Q: What does GGA-PBEsol give for the (100) surface of Pd2GeSi [Pmn21] (5.2 Å film)?
A: The density of states within about 0.2 eV of the Fermi level is 0.392 states/eV per atom.

Q: What does GGA-PBE give for a (11-20)-oriented hexagonal Zr3Hf surface [P-6m2] (9.5 Å thick) (remark: doubtful)?
A: The density of states within about 0.2 eV of the Fermi level is 0.912 states/eV per atom.

Task: estimate the optB86b-vdW result for a sheet of TiSnS4 [C2/m] (2 layers) (remark: doubtful).
Answer: density of states within about 0.2 eV of the Fermi level 0.142 states/eV per atom

Task: estimate the GGA-PBE result for a thin film exposing the (001) face of SnAuCu (thickness: approx. 13 Å).
Answer: density of states within about 0.2 eV of the Fermi level 0.338 states/eV per atom

Task: estimate the GGA-PBEsol result for the (110) surface of CoPtNi [I4mm] (7.4 Å film).
Answer: density of states within about 0.2 eV of the Fermi level 1.229 states/eV per atom, spin polarisation near the Fermi level -60.27 % and largest spin moment on one atom 1.948 μB

Q: What does GGA-PBE give for orthorhombic AgW2 [Fmmm]?
A: The density of states within about 0.2 eV of the Fermi level is 0.726 states/eV per atom and the mean Fermi velocity is 4.974 10⁵ m/s.

Q: What does GGA-PBEsol give for the (010) surface of TiTaAl4 [Amm2] (3.9 Å film)?
A: The density of states within about 0.2 eV of the Fermi level is 0.694 states/eV per atom.

Task: estimate the DFT-LDA result for a thin film exposing the (100) face of AlCuAg (thickness: approx. 8 Å) (remark: doubtful).
Answer: density of states within about 0.2 eV of the Fermi level 0.292 states/eV per atom

Q: What does r²SCAN give for a (110) slab of tetrataenite (FeNi) (8.7 Å thick)?
A: The density of states within about 0.2 eV of the Fermi level is 0.689 states/eV per atom, the spin polarisation near the Fermi level is -71.51 % and the largest spin moment on one atom is 3.163 μB.

Q: What does GGA-PBE give for a (10-10)-oriented trigonal Ni2CoSi6 surface [P-3m1] (9.9 Å thick) (remark: doubtful)?
A: The density of states within about 0.2 eV of the Fermi level is 0.304 states/eV per atom.

Q: What does GGA-PBEsol give for a (001)-oriented B20 MnSi surface [P213] (4.5 Å thick)?
A: The density of states within about 0.2 eV of the Fermi level is 0.644 states/eV per atom, the spin polarisation near the Fermi level is -25.83 % and the largest spin moment on one atom is 2.740 μB.

Task: estimate the GGA-PBE result for fluorite-type PtAl2 [Fm-3m].
Answer: density of states within about 0.2 eV of the Fermi level 0.391 states/eV per atom and mean Fermi velocity 9.928 10⁵ m/s

Q: What does optB86b-vdW give for the (001) surface of TiNbN2 [I41/amd] (8.6 Å film)?
A: The density of states within about 0.2 eV of the Fermi level is 0.488 states/eV per atom.

Q: What does GGA-PBE give for a (110)-oriented TiN surface (8.9 Å thick)?
A: The density of states within about 0.2 eV of the Fermi level is 0.390 states/eV per atom.

Q: What does WC give for a (111)-oriented body-centered cubic Au surface (17.8 Å thick)?
A: The density of states within about 0.2 eV of the Fermi level is 0.307 states/eV per atom.

Task: estimate the GGA-PBEsol result for a (110)-oriented tetragonal Al2CuNi surface [P4/mmm] (4.1 Å thick).
Answer: density of states within about 0.2 eV of the Fermi level 0.362 states/eV per atom

Task: estimate the GGA-PBE result for a (101)-oriented tetragonal NiRuSi4 surface [P4/mmm] (9.6 Å thick).
Answer: density of states within about 0.2 eV of the Fermi level 0.541 states/eV per atom

Task: estimate the GGA-PBEsol result for a (11-20)-oriented trigonal Mo2MnMgN4 surface [P-3m1] (7.1 Å thick).
Answer: density of states within about 0.2 eV of the Fermi level 0.480 states/eV per atom and spin polarisation near the Fermi level -23.40 %

Task: estimate the GGA-PBEsol result for a (11-20)-oriented trigonal PdPtSbSn surface [P3m1] (4.1 Å thick).
Answer: density of states within about 0.2 eV of the Fermi level 0.301 states/eV per atom

Task: estimate the GGA-PBEsol result for the (001) surface of Ni3Sn4 [C2/m] (5.0 Å film).
Answer: density of states within about 0.2 eV of the Fermi level 0.715 states/eV per atom

Task: estimate the r²SCAN result for a (001)-oriented orthorhombic WGeSi surface [Cmcm] (9.2 Å thick).
Answer: density of states within about 0.2 eV of the Fermi level 0.561 states/eV per atom

Task: estimate the GGA-PBEsol result for MnP-type NiSi [Pnma].
Answer: density of states within about 0.2 eV of the Fermi level 0.286 states/eV per atom

Q: What does GGA-PBE give for a (100)-oriented orthorhombic PtHfSi2 surface [Pmn21] (6.2 Å thick)?
A: The density of states within about 0.2 eV of the Fermi level is 0.442 states/eV per atom.

Task: estimate the GGA-PBE result for the (111) surface of Co [Fm-3m] (4.0 Å film).
Answer: density of states within about 0.2 eV of the Fermi level 0.748 states/eV per atom, spin polarisation near the Fermi level -56.86 % and largest spin moment on one atom 1.736 μB